First-principles data

We ran BSE on r2SCAN on AgAlSnS₄ (space group I-4, no. 82) and found that its S K-edge XLD is 0.05 Mb and its E_CBM − E_peak for the first S K-edge XANES peak (BSE) is 1.1 eV.
When Cu₂MgSiS₄ (space group Pmn2₁, no. 31) is calculated with BSE on r2SCAN, the S K-edge XLD is 0.17 Mb and the E_CBM − E_peak for the first S K-edge XANES peak (BSE) is -0.5 eV.
We ran BSE on r2SCAN on AgZn2InS4 (space group I-4) and found that its S K-edge XLD is 0.02 Mb and its E_CBM − E_peak for the first S K-edge XANES peak (BSE) is -2.3 eV.
We ran BSE on r2SCAN on La₃AgSnS₇ (space group P6₃, no. 173) and found that its S K-edge XLD is 0.04 Mb and its E_CBM − E_peak for the first S K-edge XANES peak (BSE) is 1.0 eV.
We ran BSE on r2SCAN on AgHg2GaS4 (space group I-42m) and found that its S K-edge XLD is 0.04 Mb and its E_CBM − E_peak for the first S K-edge XANES peak (BSE) is -1.7 eV.
We ran BSE on r2SCAN on Ba5OS4 (space group R-3m) and found that its S K-edge XLD is 0.05 Mb and its E_CBM − E_peak for the first S K-edge XANES peak (BSE) is -2.8 eV.
When Ca2Cu2HfS5 (space group C2/m) is calculated with BSE on r2SCAN, the S K-edge XLD is 0.14 Mb and the E_CBM − E_peak for the first S K-edge XANES peak (BSE) is -0.7 eV.
When Cu₂MgSiTe₃S (space group Cm, no. 8) is calculated with BSE on r2SCAN, the S K-edge XLD is 0.31 Mb and the E_CBM − E_peak for the first S K-edge XANES peak (BSE) is 0.5 eV.